DFT results

With vdW-DF2, we obtain for a neutral zinc vacancy (V_{Zn}) (site 2 of 2) in SrPd2Zn (C2/m) (36-atom cell) a mean density of states in a window of roughly ±0.4 eV centred on E_F of 0.341 states/eV per atom.